Simulation summary

| compound | space group | case | method | remark | result | measured |
|---|---|---|---|---|---|---|
| Cu₂MnSn | Ama2 | - | PBEsol | not the ground state | density of electronic states g(E) within roughly 0.2 eV on either side of the Fermi level 0.688 states/eV per atom; spin polarization P close to the Fermi level -28.26 %; max. atomic spin moment ms 2.618 μB | Cu2MnSn (Heusler, Fm-3m): ordered moment 4.1 μB (for Mn) |
| Zr₂Si₃C₂Ge₃ | R3m | - | SCAN | - | density of electronic states g(E) within roughly 0.2 eV on either side of the Fermi level 0.568 states/eV per atom | - |
| Pd₂LiBi | Fm-3m | - | PBE | - | density of electronic states g(E) within roughly 0.2 eV on either side of the Fermi level 0.458 states/eV per atom; avg. Fermi velocity vF 6.354 10⁵ m/s | - |
| rock-salt YSe | Fm-3m | - | WC | - | density of electronic states g(E) within roughly 0.2 eV on either side of the Fermi level 0.490 states/eV per atom; avg. Fermi velocity vF 8.543 10⁵ m/s | - |
| Cu3Au-type NiPt₃ | - | - | rev-vdW-DF2 | - | density of electronic states g(E) within roughly 0.2 eV on either side of the Fermi level 1.644 states/eV per atom; avg. Fermi velocity vF 3.032 10⁵ m/s; spin polarization P close to the Fermi level -39.54 %; Voigt–Reuss–Hill shear modulus 87.07 GPa; modulus of elasticity (Hill average) 234.0 GPa; second-order elastic constant C11 333.5 GPa | - |
| CaS₃ | Pmm2 | at a pressure of 2 GPa | optB86b-vdW | doubtful | density of electronic states g(E) within roughly 0.2 eV on either side of the Fermi level 0.160 states/eV per atom | - |
| IrAg₂Ni | Pmm2 | at a pressure of 12 GPa | PBEsol | - | density of electronic states g(E) within roughly 0.2 eV on either side of the Fermi level 0.905 states/eV per atom | - |
| Ag₃In₃SnSb | Pmm2 | - | r2SCAN | - | density of electronic states g(E) within roughly 0.2 eV on either side of the Fermi level 0.354 states/eV per atom | - |
| TiNbAl₆ | C2/m | -1% biaxial strain parallel to (100) | PBE | - | density of electronic states g(E) within roughly 0.2 eV on either side of the Fermi level 0.304 states/eV per atom | - |
| rutile NbO₂ | P4₂/mnm | - | PBEsol | - | density of electronic states g(E) within roughly 0.2 eV on either side of the Fermi level 0.495 states/eV per atom | - |
| MoNbAl₆ | C2/m | at a pressure of 8 GPa | vdW-DF | - | density of electronic states g(E) within roughly 0.2 eV on either side of the Fermi level 0.418 states/eV per atom | - |
| TiNb₂TaC₄ | P2/m | +1.6% biaxial strain parallel to (010) | optB86b-vdW | - | density of electronic states g(E) within roughly 0.2 eV on either side of the Fermi level 0.352 states/eV per atom | - |
| Ni | Fm-3m | - | r2SCAN | - | density of electronic states g(E) within roughly 0.2 eV on either side of the Fermi level 1.305 states/eV per atom; avg. Fermi velocity vF 3.367 10⁵ m/s; spin polarization P close to the Fermi level -78.11 %; Voigt–Reuss–Hill shear modulus 105.6 GPa; modulus of elasticity (Hill average) 273.0 GPa; second-order elastic constant C11 308.9 GPa | shear modulus 80 GPa, Young's modulus 214 GPa (293 K), C11 248.1 GPa (fcc, 298 K) |
| AsSbNP | P3m1 | keeping the InSbNP lattice | PBE+D3(BJ) | - | density of electronic states g(E) within roughly 0.2 eV on either side of the Fermi level 0.342 states/eV per atom; avg. Fermi velocity vF 4.462 10⁵ m/s | - |
| TaNbC₂ | P-6m2 | - | r2SCAN | - | density of electronic states g(E) within roughly 0.2 eV on either side of the Fermi level 0.426 states/eV per atom; avg. Fermi velocity vF 6.221 10⁵ m/s | - |
| SnSi4C2Ge3 | Cm | +2% biaxial strain in the (001) plane | GFN1-xTB (tight binding) | - | density of electronic states g(E) within roughly 0.2 eV on either side of the Fermi level 0.040 states/eV per atom; ΔE vs. the undeformed cell 7.486 meV atom⁻¹; average in-plane stress (σxx + σyy)/2 (tensile > 0) 3.280 GPa | - |
| FePtPdNi | Pmmm | +2.4% biaxial strain parallel to (010) | PBE | - | density of electronic states g(E) within roughly 0.2 eV on either side of the Fermi level 0.887 states/eV per atom; spin polarization P close to the Fermi level -55.32 %; max. atomic spin moment ms 3.199 μB; ΔE vs. the undeformed cell 10.54 meV atom⁻¹; average in-plane stress (σxx + σyy)/2 (tensile > 0) 4.942 GPa | - |
| Co₃Pt₃Al₂ | Fmmm | - | r2SCAN | - | density of electronic states g(E) within roughly 0.2 eV on either side of the Fermi level 0.481 states/eV per atom; spin polarization P close to the Fermi level -70.72 %; max. atomic spin moment ms 1.841 μB | - |
| Heusler MnRh₂Sn | - | - | PBE | - | density of electronic states g(E) within roughly 0.2 eV on either side of the Fermi level 0.481 states/eV per atom; avg. Fermi velocity vF 4.265 10⁵ m/s; spin polarization P close to the Fermi level 13.56 %; Voigt–Reuss–Hill shear modulus 37.40 GPa; modulus of elasticity (Hill average) 104.6 GPa; second-order elastic constant C11 180.4 GPa | - |
| Ir₂PtNiSi₄ | Pm | - | WC | - | density of electronic states g(E) within roughly 0.2 eV on either side of the Fermi level 0.181 states/eV per atom | - |
| La₂AsO₂ | I4/mmm | - | PBE | doubtful | density of electronic states g(E) within roughly 0.2 eV on either side of the Fermi level 0.230 states/eV per atom | - |
| MoSi₂ | Fm-3m | - | LDA | - | density of electronic states g(E) within roughly 0.2 eV on either side of the Fermi level 0.761 states/eV per atom; avg. Fermi velocity vF 4.416 10⁵ m/s | - |
| Ba | Im-3m | - | LDA | - | density of electronic states g(E) within roughly 0.2 eV on either side of the Fermi level 0.967 states/eV per atom; avg. Fermi velocity vF 4.348 10⁵ m/s; orientationally averaged unscreened plasma frequency 3.510 eV; directionally averaged resistivity–mean free path product 20.78 10⁻¹⁶ Ω m² | - |
| Ni₃Ag₃Sn₂ | P-4m2 | -2% biaxial strain parallel to (110) | PBE | - | density of electronic states g(E) within roughly 0.2 eV on either side of the Fermi level 0.534 states/eV per atom | - |